Hg3Cd2S2Te3(11-20) surface (R3m, No. 160), 4.4 Å slab by PBEsol => surface energy per unit area 0.16 J m-2
manganese chromium iron silicide Mn3Cr5Fe3Si5 (R3m, No. 160) by OFR2 (remark: doubtful: it includes the strain energy of another functional's geometry) => heat of formation -0.14 eV/atom
CaSrS2O8 (P-3m1, No. 164), N substitutional on O (1-fold site), substitution level 1/24 by r2SCAN => energy of substitution 5.43 eV
Sc-Rh-Cu compound ScRhCu2 (I4/mmm, No. 139) by r2SCAN => electronic density of states near the Fermi level (within about 0.2 eV) 0.296 states/eV per atom, average Fermi velocity 4.902 10⁵ m/s
strontium oxide Sr5O4 (I4/m, No. 87), (001) surface plane, 10.4 Å slab by r2SCAN => calculated direct gap E_g,dir 0.586 eV
scandium indium gallium nitride Sc2InGaN4 (Pmmm, No. 47), neutral missing In atom, 32-atom cell, μ_i = μ_i(pure element) by HSE06 (remark: doubtful: it includes the strain energy of another functional's geometry) => defect formation enthalpy ΔH_f 5.12 eV
AlGa3N3P (R3m, No. 160), O substitutional on N, substitution level 1/12 by PBEsol+D3(BJ) (remark: doubtful: it includes the strain energy of another functional's geometry) => energy of substitution -1.87 eV
HfPd5In4 (P4/mmm), (110) surface, 4.7 Å film by HISS => calculated bandgap energy 0.00 eV
Zn3AuNiRhZr3 (P3, No. 143) by r²SCAN+rVV10 => electronic density of states near the Fermi level (within about 0.4 eV) 0.612 states/eV per atom
HP-clinoenstatite MgSiO3, Ga substitutional on Mg (site 1 of 2), substitution level 1/12 by PBEsol => energy of substitution 4.83 eV
scandium telluride Sc3Te4 (Cmmm, No. 65), neutral missing Te atom (4-fold site), 28-atom host supercell by mBEEF => electronic density of states near the Fermi level (within about 0.4 eV) 0.533 states/eV per atom
PrBa2SbO6(10-10) surface (R-3, No. 148), 3.5 Å slab by PBEsol+SOC => valence band maximum below the vacuum level 3.37 eV
calcium silver nitride Ca2AgN (Cmcm, No. 63), neutral native Ag interstitial, 32-atom cell, μ_i = μ_i(pure element) by PBEsol => defect formation enthalpy ΔH_f 0.39 eV
strontium yttrium silver selenide SrYAgSe3 (P2_1/m, No. 11), (100) surface plane, 8.0 Å slab by r2SCAN => surface energy per unit area 0.76 J m-2
B2 AlRu (Pm-3m, No. 221), As substitutional on Ru, 3.7% As doping by r2SCAN => electronic density of states near the Fermi level (within about 0.4 eV) 0.683 states/eV per atom
Ca-Pd-Cu compound Ca2Pd2Cu (C2/m, No. 12) by PBEsol (remark: doubtful: it relaxed to a cell whose proportions differ from the given one's by over 8%) => electronic density of states near the Fermi level (within about 0.4 eV) 0.366 states/eV per atom
Y-Ru-Rh compound Y6RuRh5 (Cmmm, No. 65), (010) surface plane, 21.5 Å slab by HSE06 (remark: doubtful: it includes the strain energy of another functional's geometry) => surface energy per unit area 1.44 J m-2
Sc-Pt-Ag compound Sc4Pt2Ag (R-3m, No. 166), (10-11) surface plane, 3.9 Å slab by r2SCAN (remark: doubtful: it includes the strain energy of another functional's geometry) => surface energy per unit area 1.34 J m-2
Ta3W2Mo2 (P-1), (010) surface, 17.9 Å film by vdW-DF3-opt1 (remark: doubtful: it includes the strain energy of another functional's geometry) => surface energy per unit area 3.52 J m-2
silver aluminum oxide AgAlO2 (I-42d, No. 122) by PBEsol => heat of formation -1.92 eV/atom
W3NbCN3 (Cm, No. 8), Mo substitutional on W (next to 1 C and 5 N), substitution level 1/9 by r2SCAN => energy of substitution -0.44 eV
cadmium oxide CdO (P6_3mc, No. 186), neutral native O interstitial, 32-atom host supercell by HSE06 => calculated largest spacing between adjacent energy levels near the Fermi level 0.898 eV, calculated energy gap between occupied and unoccupied states 0.898 eV [experiment: undoped CdO (Fm-3m): optical gap = 2.5 eV (direct)]
MnBiS2Br (C2/m), (100) surface, 6.2 Å film by HISS (remark: not the ground state) => maximum site-projected spin moment 4.614 Bohr magnetons
aluminum vanadium oxide Al3VO6 (Cm, No. 8) by r2SCAN => electron effective mass m* 2.09 m₀